{"formula": "aqueous reaction between the NH2O⁻ anion and Si(SiH3)2F-H (a cluster analogue of silicon) that breaks the Si–H bond", "case": "1 M etchant, 3 more waters treated explicitly, associative channel", "xc": "DLPNO-CCSD(T)/CBS//B3LYP-D4 plus ωB97M-V/SMD solvation", "remark": "this method missed its lab check; the change with temperature is unreliable", "log10 of the Eyring rate per bond in s⁻¹ (80 °C, 1 mol/L of etchant)": 0.1}
{"formula": "Si dangling bond (backed by three C) with added OH near the interface of SiO2 on the polar faces of 4H-SiC (model 2)", "case": "interface 1 (SiO2 on the silicon face, (0001), of 4H-SiC), 0.8 Å into the 4H-SiC", "xc": "HSE06", "remark": "one site in one model; the site was built around H, so may be tight; a lower structure may be missing; its depth differs with its charge; not checked against measurements", "binding energy (positive if bound) relative to a free OH radical (charge 0 before and after) [eV]": 4.74, "binding energy (positive if bound) relative to a free OH radical (Fermi level at the VBM of 4H-SiC) [eV]": 2.97, "binding energy (positive if bound) relative to a free OH radical (Fermi level at mid-gap of 4H-SiC) [eV]": 4.53, "binding energy (positive if bound) relative to a free OH radical (Fermi level at the CBM of 4H-SiC) [eV]": 4.53}
{"formula": "Si2H6 adsorbed on Si-terminated MnP-type RhSi(011) (axes b < a < c) precovered with 8.8 Cl per nm²", "case": "1.58 nm² cell", "xc": "r²SCAN+rVV10//rev-vdW-DF2", "remark": "the same calculation in rev-vdW-DF2 missed its lab check on clean surfaces; an adsorbed state may be short-lived; it binds differently on the clean surface", "change in adsorption energy from the clean surface (positive if weaker) [eV]": 0.72}
{"formula": "cubic platinum", "sg": "Fm-3m, cubic", "case": "unsupported 0.68-nm-thick nanosheet with (111) faces, made, 3-atomic-layer slab, ordered Cl adsorption on the top side at a coverage of 7.5 × 10¹⁴ atoms/cm², conduction along [10-1] at 300 K", "xc": "PBEsol", "remark": "not checked against measurements; the adsorbed atoms are so close that they probably repel and overlap", "ballistic conductance per width (Fermi level shifted by -0.2 eV) [G₀/nm]": 13.2, "ballistic conductance per width (Fermi level shifted by -0.1 eV) [G₀/nm]": 12.9, "ballistic conductance per width (Fermi level shifted by +0.1 eV) [G₀/nm]": 12.3, "ballistic conductance per width (Fermi level shifted by +0.2 eV) [G₀/nm]": 11.3}
{"formula": "W at the Σ5 (001) twist grain boundary in fcc Ir", "case": "one impurity atom per 0.74 nm²", "xc": "RPBE", "remark": "the same calculation in r2SCAN missed its lab check", "segregation energy from a substitutional site in bulk Ir (negative if bound) (most stable site) [eV]": -0.19}
{"formula": "an O vacancy near the interface of HfO2 on In-terminated InP(001)", "case": "0.3 Å into the amorphous HfO2 from interface 1, the upper cation-terminated (001) face of InP against HfO2, at a site bonded to 1 Hf + 2 In", "xc": "HISS", "remark": "one site in one model; one charge is only metastable; includes a wider rearrangement of the stack; not converged with the cell's size; a lower structure may be missing; the same calculation in HSE06 missed its lab check", "transition level above valence band of InP (+2/+1) [eV]": 2.14}
{"formula": "the aqueous cleavage of the Si-N bond of Si(NHSiH3)2(NH2)-NHSiH3 (a cluster model of silicon nitride) by HF", "case": "3 further explicit waters, etchant at 1 mol/L, associative path", "xc": "PBE0-D3(BJ)/SMD//B3LYP-D4", "remark": "this method missed its lab check; probably overstates the barrier, as another protonated group would leave first; ωB97M-V's Si-N barriers are far below those from measured etch rates", "log10 of the Eyring rate per bond in s⁻¹ (25 °C, 1 mol/L of etchant)": 1.2}
{"formula": "H/Ge(100)-(2×1) with H-Ge-Ge-H dimers", "case": "etch step (*Ge)2Ge(OH)2 + H2O(g) + NH3(g) → (*Ge)Ge(OH)3 + *GeH + NH3(g) (H2O breaking the Ge-Ge back bond, with NH3 as the proton's relay; once the site has reacted with 1 H2O), cell area 1.28 nm²", "xc": "r²SCAN+rVV10", "change in the cell's outward dipole (after the step, with any gaseous product gone, from the surface before the step) [e Å]": -0.02}
{"formula": "bixbyite indium(III) oxide", "sg": "Ia-3, cubic", "case": "arsenic-for-oxygen substitution, charge +2, spin 1/2, about C1 symmetry, nucleus: In with 5 O at 2.09 to 2.24 Å and 1 As at 2.76 Å, 2.76 Å from the atom with the most spin", "xc": "PBEsol on HSE06 geometries", "remark": "this charge is never the stable one", "quadrupole coupling eQVzz/h of ¹¹⁵In [MHz]": 213, "net spin on the atom (in its Voronoi cell) [electrons]": 0.042}
{"formula": "Al(CH3CH(CH2)CH3)2(iPr-amd) adsorbed on Al-terminated Ni2Al3(10-11)", "case": "iPr-amd: N,N'-diisopropylacetamidinate", "xc": "rev-vdW-DF2", "remark": "some starts fell apart, so it may be short-lived", "shortest bond from adsorbate C to surface Al [Å]": 2.08, "shortest bond from adsorbate N to surface Al [Å]": 2.05, "longest Al-C bond length within the adsorbate [Å]": 2.50, "longest C-C bond length within the adsorbate [Å]": 1.55, "longest Al-N bond length within the adsorbate [Å]": 2.01, "longest C-N bond length within the adsorbate [Å]": 1.58}
{"formula": "crystalline silicon (Fd-3m) with 7.7×10²⁰ cm⁻³ of oxygen impurities occupying 1.56% of the lattice sites", "case": "periodic neutral dopants on C_2v sites, pristine r2SCAN cell, no SOC", "xc": "TASK on r²SCAN geometries", "remark": "not checked against measurements; one dopant per cell can't show mixed charge states", "number of free carriers per dopant in the host's bands": 0.00}
{"formula": "the gas-phase dissociation Fe(CO)4(N2)⁺ → Fe(CO)4⁺ + N2", "xc": "ωB97M-V//ωB97X-D3(BJ)", "remark": "not checked against measurements; far from the other functionals; the double hybrid and the other functionals disagree; a ground state's spin is unsure", "dissociation energy at 0 K [eV]": 0.42}
{"formula": "gaseous ZnH(SH)", "case": "name: hydrido(sulfanyl)zinc", "xc": "binary-encounter-Bethe (BEB) theory on G0W0 levels//ωB97X-D3(BJ)", "remark": "not checked against measurements", "electron energy at the peak of the ionization cross section [eV]": 69}
{"formula": "diamond cubic silicon", "sg": "Fd-3m, cubic", "case": "substitutional germanium adjacent to interstitial carbon, spin-polarized, total moment 1 μB at charge state +1 and 0 μB at charge state 0", "xc": "DD-r²SCAN", "remark": "such values missed their lab check", "vertical emission energy if radiative (electron capture at charge +1) [eV]": 0.72, "vertical photoionization energy (electron release from charge 0) [eV]": 0.92, "vertical emission energy if radiative (hole capture at charge 0) [eV]": 0.23, "vertical photoionization energy (hole release from charge +1) [eV]": 0.43}
{"formula": "Ni at the Ir(111)/TiN(111) coincidence interface with N-terminated TiN", "case": "substitutional at the Ir site under greatest compression, 1.02 nm² per solute, 16:13 supercell matching, rotation 13.9°, in-plane strain in TiN of 0.8% and 0.8%", "xc": "r²SCAN", "remark": "not checked against measurements; an idealized interface, with no sites tried inside the TiN", "segregation energy from a substitutional site in bulk Ir (negative if bound) [eV]": -0.35}
{"formula": "gas-phase dissociative ionization e⁻ + CuF(hfac) → Cu(hfac)⁺ + F + 2 e⁻", "case": "hfac: hexafluoroacetylacetonato", "xc": "ωB97M-V//ωB97X-D3(BJ)", "remark": "not checked against measurements", "thermochemical threshold energy at 0 K [eV]": 12.54}
{"formula": "elementary step CH3OH* + Cl* → CH3O* + HCl* on Rh(100)", "xc": "optB88-vdW//rev-vdW-DF2", "remark": "the same calculation in rev-vdW-DF2 missed its lab check; freeing the products takes more than this barrier; the path's real top is probably higher; only an estimate, as no saddle converged; a reactant or product has no intact minimum", "activation barrier from the separately adsorbed reactants [eV]": 1.35}
{"formula": "monoclinic ZrO2", "sg": "P21/c", "case": "Ga on Zr's site next to N on O's site, charge +4, at a 3-fold site of O, C1 symmetry, local vibrational mode: the 2nd highest of 3, mainly a stretch of O-N", "xc": "HSE06 at r²SCAN's lattice", "remark": "its lab check passed, but had no case like this; the structure may be metastable in r2SCAN", "harmonic wavenumber [cm-1]": 1421}
{"formula": "β-Si3N4", "sg": "P63/m", "case": "S on N's site, charge -3, C1 but nearly Cs symmetry", "xc": "r²SCAN", "mean distance from S to 2 Si neighbours (for the defect's S) [Å]": 2.240, "net spin moment [μB]": 0}
{"formula": "HfZrO4", "sg": "Pc", "case": "Al on Hf's site next to Ta on Hf's site, polar orthorhombic phase, Hf and Zr in alternate (001) planes, charge -1, spin 1/2, about C1 symmetry, nucleus: Zr with 7 O at 2.08 to 2.29 Å, 3.39 Å from the atom with the most spin", "xc": "DD-PBE0 on HSE06 geometries", "remark": "not checked against measurements", "quadrupole coupling eQVzz/h of ⁹¹Zr [MHz]": 31.9}
{"formula": "a-InGaO (In:Ga = 1:2)", "case": "Ga atom (bonded to 4 O; 2.87 Å from the defect) at an O vacancy holding one H (charge -1; as H on metal; the missing O was bonded to 3 Ga; nearest metals Ga at 1.6 Å, In at 2.2 Å, Ga at 2.3 Å, Ga at 2.9 Å and Ga at 3.4 Å)", "xc": "r²SCAN", "remark": "not checked against measurements; a learned potential made the glass; metals trap two of the electrons, and in HSE06 such forms are almost never as stable as charge +1; without the cell's charged background, about 0.2 eV higher per unit of positive charge; with the core hole its sign may differ", "initial-state Ga 1s binding-energy shift (relative to its element's mean in the defect-free film) [eV]": 0.05, "initial-state Ga 1s binding-energy shift (relative to the same atom without the defect) [eV]": -0.09}
{"formula": "bare NiAl(110)", "case": "etch step CH3Cl(g) → CH3 (on 1 Al) + Cl (on 1 Al and 2 Ni) (CH3Cl breaking its C-Cl bond), 0.92 nm² cell", "xc": "transition-state theory on rev-vdW-DF2//r²SCAN+rVV10", "remark": "not checked against measurements", "log10 of the rate of crossing the barrier in s⁻¹ (from the gas at 1 Torr, per free site, 25 °C)": -4.8, "log10 of the rate of crossing the barrier in s⁻¹ (from the gas at 1 Torr, per free site, 250 °C)": -1.3, "log10 of the rate of crossing the barrier in s⁻¹ (from the gas at 1 Torr, per free site, 600 °C)": 0.8, "log10 of the rate constant of crossing the barrier in s⁻¹ (from the adsorbed state, 25 °C)": 0.5, "log10 of the rate constant of crossing the barrier in s⁻¹ (from the adsorbed state, 250 °C)": 5.9, "log10 of the rate constant of crossing the barrier in s⁻¹ (from the adsorbed state, 600 °C)": 8.8}
{"formula": "Si4O5N2/Si(001) stack", "case": "N atom (bonded to 3 Si at 1.70 to 1.77 Å; 2.5 Å from the defect's centre; 0.4 Å into the amorphous Si4O5N2 from the interface) at an O vacancy with added NH (charge 0; 0.2 Å into the amorphous Si4O5N2 from the interface) in a stack", "xc": "HSE06 ΔSCF", "remark": "atoms' shifts narrowly missed their lab check; one small model of the interface", "core-level N 1s binding-energy shift (relative to the same atom without the defect) [eV]": 0.21}
{"formula": "SiO2(101) (α-cristobalite, 4.9 single silanols/nm²)", "case": "reaction Si-O-H* + Sn(NMe2)4 → Si-O-Sn(NMe2)3* + HNMe2 (next cycle's ligand exchange; following O-H* + SiCl4 → O-SiCl3* + HCl and then O-SiCl3* + H2O → O-SiCl2(OH)* + HCl and then O-SiCl2(OH)* + H2O → O-SiCl(OH)2* + HCl and then O-SiCl(OH)2* + H2O → O-Si(OH)3* + HCl; the grafted Si is bonded to one O of the surface), cell area 1.63 nm²", "xc": "HSE06-D3(BJ)//r²SCAN+rVV10", "remark": "not checked against measurements", "adsorption energy before reaction (negative if bound) [eV]": -1.49, "reaction energy (from the separated reactants to the separated products) [eV]": -1.24, "reaction energy (from the separated reactants to the separated products, at the best site found) [eV]": -1.51, "reaction energy (from the separated reactants to the adsorbed products, before desorption) [eV]": -1.89, "desorption energy of the gaseous product [eV]": 0.65}
{"formula": "alpha-beryllia", "case": "migration of the silver interstitial, path: the lowest for long-range travel within one plane, charge 0", "xc": "HSE06", "remark": "a rival form or path lies close; not checked against measurements", "migration volume (positive if pressure raises the barrier) [Å³]": 3.4}
{"formula": "β-phase Ga2O3(-201) with an amorphous Al2O3 overlayer", "case": "Ga atom (bonded to 1 H at 1.75 Å and 3 O at 1.79 to 1.83 Å; bonded to the added H; 0.5 Å into the β-Ga2O3 from the interface) at an O vacancy with added 2 H (charge +2; 2.4 Å into the β-Ga2O3 from the interface) in a stack", "xc": "HSE06 ΔSCF", "remark": "atoms' shifts narrowly missed their lab check; one small model of the interface; the glass has partly ordered", "core-level Ga 2p binding-energy shift (relative to the same atom without the defect) [eV]": 1.01}
{"formula": "m-hafnia", "case": "barium-for-hafnium substitution adjacent to a tantalum-for-hafnium substitution, spin-polarized, total moment 1 μB at charge state 0 and 0 μB at charge state -1, not the lowest-energy structure but a metastable one at charge state -1", "xc": "HSE06", "remark": "one charge is never the lowest (negative U); such values missed their lab check", "emission width at 0 K (electron capture at charge 0) [eV]": 0.56}
{"formula": "amorphous InGaZnO_x (In/Ga/Zn molar ratio 2/3/1)", "case": "O atom (neighbours Ga at 1.88 Å (which has 5 O), Ga at 1.88 Å (4 O), In at 2.15 Å (6 O), Zn at 2.33 Å (5 O)), quenched, defect-free, sample ID 6", "xc": "LAK ΔSCF on r²SCAN geometries", "remark": "not checked against measurements; a learned potential made the glass", "core-level O 1s binding-energy shift (relative to its element's mean in the defect-free film) [eV]": 0.68}
{"formula": "Al3Sc", "sg": "Pm-3m", "case": "L12 structure, in shear on (111) along [-1-12], other stresses relaxed", "xc": "PBEsol", "remark": "past the first instability in r2SCAN", "true shear stress (at 21% shear strain) [GPa]": 10.5, "true shear stress (at 24.5% shear strain) [GPa]": 11.2, "true shear stress (at 28% shear strain) [GPa]": 11.7, "true shear stress (at 31.5% shear strain) [GPa]": 11.9, "true shear stress (at 35% shear strain) [GPa]": 11.6}
{"formula": "Ag monomer at a close-packed step on Al(100)", "xc": "transition-state theory on PBEsol with r²SCAN+rVV10's prefactor", "remark": "the same calculation in r2SCAN+rVV10 missed its lab check on barriers; the prefactor is assumed, and may be tenfold off", "rate per path of descending the step by exchange (25 °C) [s⁻¹]": 110, "rate per path of descending the step by exchange (100 °C) [s⁻¹]": 14000, "rate per path of descending the step by exchange (250 °C) [s⁻¹]": 3.4e+06, "rate per path of descending the step by exchange (400 °C) [s⁻¹]": 7.1e+07}
{"formula": "lone Pd adatom on the H-terminated diamond(111) surface, one H per top-layer C atom", "xc": "r²SCAN+rVV10", "distance to the nearest H atom (at the easiest hop's saddle) [Å]": 1.93, "height above the clean surface's outermost atom (at the easiest hop's saddle) [Å]": 1.45, "Bader charge (at the easiest hop's saddle) [e]": -0.05, "magnitude of its Hirshfeld spin moment (at the easiest hop's saddle) [μB]": 0.00}
{"formula": "orthorhombic iridium monosilicide", "sg": "Pnma, orthorhombic", "case": "V_Ir–Cl complex, Cl with 4 Si and 1 Ir neighbors", "xc": "r²SCAN", "remark": "rough, from a coarse k-mesh", "relaxation volume [Å³]": 9.8}